r2SCAN meta-GGA run on monoclinic NbHfO4 (P21/c), treated as non-magnetic finished: cell volume per atom = 12.0 Å³ per atom
r2SCAN meta-GGA run on (110) tetragonal HfYN2 surface (P4/mmm) finished: surface energy σ = 1.32 J/m²